Simulation summary

Calculations on La5Ni2Bi (No. 140) with r²SCAN yield a plasma frequency of 2.09 eV, a rms Fermi velocity of 2.40 ×10⁵ m/s, a resistivity times mean free path of 29.3 ×10⁻¹⁶ Ω m², a lowest plasma frequency of 1.90 eV, a highest plasma frequency of 2.18 eV and a resistivity times mean free path along best axis of 27.1 ×10⁻¹⁶ Ω m².

Calculations on K3AlAs2 (P-1) with r²SCAN+rVV10 yield a nearest neighbours (Al–As) of 2.32 Å, a nearest neighbours (K–As) of 3.14 Å and a nearest neighbours (K–K) of 3.16 Å.

Calculations on Sr2Au3Zn (No. 69) with r²SCAN yield a width of hyperbolic range of 0.00 eV and a mean interband ε2 from 800 to 2500 nm of 12.

Calculations on SrDy2O4 (Pnma) with r²SCAN shifted to the HSE06 gap yield a refractive index at 589 nm (along a) of 1.93, a refractive index at 589 nm (along b) of 1.97 and a refractive index at 589 nm (along c) of 1.95.

With r²SCAN+rVV10, we obtain for BOF (No. 8) (remark: elastically unstable) an elastic constant (C11) of 21.4 GPa, an elastic constant (C12) of 2.6 GPa, an elastic constant (C13) of 15.8 GPa, an elastic constant (C22) of 551 GPa, an elastic constant (C23) of 1.2 GPa and an elastic constant (C33) of 20.8 GPa.

With r²SCAN, we obtain for Na3PaF8 (No. 221) a field gradient's asymmetry (F) of 0.00.

Calculations on TaCrB3 (No. 63) with r²SCAN yield a sizes of spin moments (with spin-orbit coupling, Cr) of 1.61 μB.

With r²SCAN+rVV10, we obtain for Y6InGe2Se3 (C2/m) a reflectance (450 nm) of 33 %, a reflectance (550 nm) of 37 %, a reflectance (633 nm) of 38 % and a reflectance (650 nm) of 38 %.

Calculations on C4S6 (P21/c) with r²SCAN+rVV10 yield a distance to the next valence band of 0.23 eV.

Calculations on Rb3KAu2H6 (P-3m1) with r²SCAN yield an electron mass (in the ab plane) of 1.0 m_e and an electron mass (along c) of 2.6 m_e.

Calculations on Pt2SnBi (No. 59) with r²SCAN yield a formation energy of -0.44 eV per atom.

Calculations on La4O4Te3 (No. 38) with r²SCAN yield an electron mass (along a) of 0.10 m_e, an electron mass (along b) of 2.2 m_e and an electron mass (along c) of 5.1 m_e.

Calculations on LaSc4Pd5 (No. 123) with r²SCAN yield a nearest neighbours (Sc–Pd) of 2.77 Å and a nearest neighbours (La–Pd) of 3.24 Å.

With r²SCAN, we obtain for Na3Cd2PtO6 (No. 12) a magnetic moment of 0.08 μB per atom.

With r²SCAN+rVV10 shifted to the HSE06 gap, we obtain for HgUI6 (No. 2) a refractive index at 589 nm (at 58° from a) of 2.21, a refractive index at 589 nm (at 31° from c) of 2.36 and a refractive index at 589 nm (at 44° from a) of 2.55.

Calculations on K2PuNb3O12 (R-3m) with r²SCAN+U yield a formation energy of -2.67 eV per atom.